Calculated properties

Formula	Symmetry	System	Theory	Volume [Å^3/atom]
MgLa2CoO6	R-3, rhombohedral	ε_[0001] = -0.8%, uniaxial	SOGGA11	11